First-principles data

When La3Sb2Te (space group Immm) is calculated with linear response in PBEsol, the λ_ep is 0.19.
When tetragonal intermetallic LaGa4 (space group I4/mmm) is calculated with linear response in PBEsol, the λ_ep is 0.48.
When trigonal ScTiMo2C4 (scandium titanium molybdenum carbide) (space group P-3m1) is calculated with linear response in PBEsol, the λ_ep is 0.97.
When AuCu3-type Sn3Th is calculated with linear response in PBEsol, the λ_ep is 0.59.
When D03 LaMg3 is calculated with linear response in PBEsol, the λ_ep is 0.29.
We ran linear response in PBEsol on tetragonal intermetallic Zr2MoCd (space group P4/mmm) and found that its λ_ep is 0.57.
When hexagonal CaLaAl2Si2 (calcium lanthanum aluminum silicide) (space group P-6m2) is calculated with linear response in PBEsol, the λ_ep is 0.75.
We ran linear response in PBEsol on tetragonal KRu2As2 (potassium ruthenium arsenide) (space group I4/mmm) and found that its λ_ep is 0.26.